We ran harmonic transition-state theory on RPBE//rev-vdW-DF2 on loss of H from cyclo[C(CH(CH$_{3}$)$_{2}$)CH$_{2}$CH$_{2}$C(CH$_{3}$)CHCH]* to the surface, giving cyclo[C(CH(CH$_{3}$)$_{2}$)CHCH$_{2}$C(CH$_{3}$)CHCH]* + H*, on Ru(0001) and found that its log10 of the forward rate constant in s⁻¹ (200 °C) is 10.4, its log10 of the forward rate constant in s⁻¹ (300 °C) is 11.0, its log10 of the forward rate constant in s⁻¹ (400 °C) is 11.4, its log10 of the backward rate constant in s⁻¹ (300 °C, per site at unit coverages) is 4.3 and its log10 of the reaction probability per collision from the gas (300 °C) is -8.2.